DFT results

At the DFT-r2SCAN level, MgCu₂GeSe₄ in I4̄2m shows a unit-cell edge length a of 5.718 angstrom, a cell parameter along the c axis of 11.07 angstrom, a D_calc of 4.956 g/cm³ and an average nearest-neighbor distance of 2.428 angstrom. At the DFT-r2SCAN level, BaSrMnZn₂As₂O₂ in I4mm ((001) biaxial strain, ε = +0.5%) shows a unit-cell edge length a of 4.201 angstrom, a cell parameter along the c axis of 19.04 angstrom, a D_calc of 5.856 g/cm³, an average nearest-neighbor distance of 2.441 angstrom, a distance from strontium to the closest atom in its first coordination shell of 2.625 angstrom and a longest Sr bond length in the first coordination shell of 2.625 angstrom. According to DFT-r2SCAN, RuNi₄Al₅ in P4/mmm (uniaxial [001] strain of +1.5%) has a unit-cell edge length a of 2.911 angstrom, a cell parameter along the c axis of 14.31 angstrom, a D_calc of 6.443 g/cm³, an average nearest-neighbor distance of 2.501 angstrom, a distance from nickel to the closest atom in its first coordination shell of 2.488 angstrom and a longest Ni bond length in the first coordination shell of 2.930 angstrom. At the r2SCAN+rVV10 level, MnRuBr6 in C2/m (-0.8% biaxial strain in the (010) plane) shows a unit-cell edge length a of 6.381 angstrom, a lattice constant b of 11.28 angstrom, a cell parameter along the c axis of 6.358 angstrom, a D_calc of 4.908 g/cm³, an average nearest-neighbor distance of 2.495 angstrom and a distance from bromine to the closest atom in its first coordination shell of 2.444 angstrom.